First-principles data

## HfZrMnIr [F4̄3m]
r2SCAN results
unscreened plasma frequency: 2.89 eV
√⟨v_F²⟩: 5.45 ×10⁵ m/s
electrical resistivity times electron MFP: 34.7 ×10⁻¹⁶ Ω m²

## ScPdAu₄ [C2/m]
r2SCAN results
unscreened plasma frequency: 4.40 eV
√⟨v_F²⟩: 5.53 ×10⁵ m/s
electrical resistivity times electron MFP: 15.4 ×10⁻¹⁶ Ω m²
plasma frequency along the direction where it is lowest: 4.17 eV
ωp,max: 4.59 eV
ρλ product along the best axis: 14.1 ×10⁻¹⁶ Ω m²

## Sc₆ZrSn [P4/mmm]
r2SCAN results
unscreened plasma frequency: 1.95 eV
√⟨v_F²⟩: 2.13 ×10⁵ m/s
electrical resistivity times electron MFP: 31.2 ×10⁻¹⁶ Ω m²
plasma frequency along the direction where it is lowest: 1.54 eV
ωp,max: 2.58 eV
ρλ product along the best axis: 20.3 ×10⁻¹⁶ Ω m²

## Ir₂GeAs [Pmc2₁]
r2SCAN results
unscreened plasma frequency: 3.70 eV
√⟨v_F²⟩: 7.13 ×10⁵ m/s
electrical resistivity times electron MFP: 26.2 ×10⁻¹⁶ Ω m²
plasma frequency along the direction where it is lowest: 2.62 eV
ωp,max: 4.87 eV
ρλ product along the best axis: 15.0 ×10⁻¹⁶ Ω m²

## CaZn₆ [Pnma]
r2SCAN results
unscreened plasma frequency: 3.59 eV
√⟨v_F²⟩: 6.07 ×10⁵ m/s
electrical resistivity times electron MFP: 25.0 ×10⁻¹⁶ Ω m²
plasma frequency along the direction where it is lowest: 2.83 eV
ωp,max: 3.98 eV
ρλ product along the best axis: 20.8 ×10⁻¹⁶ Ω m²

## SrNiZn3 [Cmcm]
r2SCAN results
unscreened plasma frequency: 3.94 eV
√⟨v_F²⟩: 4.77 ×10⁵ m/s
electrical resistivity times electron MFP: 16.7 ×10⁻¹⁶ Ω m²
plasma frequency along the direction where it is lowest: 3.33 eV
ωp,max: 4.39 eV
ρλ product along the best axis: 13.8 ×10⁻¹⁶ Ω m²

## Sr₂CuAu₄Ge₃ [P4̄m2]
r2SCAN results
unscreened plasma frequency: 4.50 eV
√⟨v_F²⟩: 6.81 ×10⁵ m/s
electrical resistivity times electron MFP: 17.6 ×10⁻¹⁶ Ω m²
plasma frequency along the direction where it is lowest: 3.63 eV
ωp,max: 4.87 eV
ρλ product along the best axis: 14.7 ×10⁻¹⁶ Ω m²

## Tm₅In₃ [P6₃/mcm]
r2SCAN results
unscreened plasma frequency: 1.87 eV
√⟨v_F²⟩: 1.76 ×10⁵ m/s
electrical resistivity times electron MFP: 28.8 ×10⁻¹⁶ Ω m²
plasma frequency along the direction where it is lowest: 1.82 eV
ωp,max: 1.97 eV
ρλ product along the best axis: 25.1 ×10⁻¹⁶ Ω m²

## ScTiAg [Cmcm]
r2SCAN results
unscreened plasma frequency: 2.98 eV
√⟨v_F²⟩: 2.85 ×10⁵ m/s
electrical resistivity times electron MFP: 17.7 ×10⁻¹⁶ Ω m²
plasma frequency along the direction where it is lowest: 2.06 eV
ωp,max: 3.55 eV
ρλ product along the best axis: 13.8 ×10⁻¹⁶ Ω m²

## LaRhGe [P2₁/c]
r2SCAN results
unscreened plasma frequency: 1.97 eV
√⟨v_F²⟩: 3.45 ×10⁵ m/s
electrical resistivity times electron MFP: 46.5 ×10⁻¹⁶ Ω m²
plasma frequency along the direction where it is lowest: 1.70 eV
ωp,max: 2.39 eV
ρλ product along the best axis: 33.4 ×10⁻¹⁶ Ω m²

## ordered YAgGe₀.₅Si₀.₅ [P6̄m2]
r2SCAN results
unscreened plasma frequency: 2.64 eV
√⟨v_F²⟩: 4.93 ×10⁵ m/s
electrical resistivity times electron MFP: 39.7 ×10⁻¹⁶ Ω m²
plasma frequency along the direction where it is lowest: 1.59 eV
ωp,max: 3.03 eV
ρλ product along the best axis: 30.2 ×10⁻¹⁶ Ω m²

## LaCo₂SiC [Cmcm]
r2SCAN results
unscreened plasma frequency: 1.82 eV
√⟨v_F²⟩: 2.28 ×10⁵ m/s
electrical resistivity times electron MFP: 37.5 ×10⁻¹⁶ Ω m²
plasma frequency along the direction where it is lowest: 1.47 eV
ωp,max: 2.25 eV
ρλ product along the best axis: 27.5 ×10⁻¹⁶ Ω m²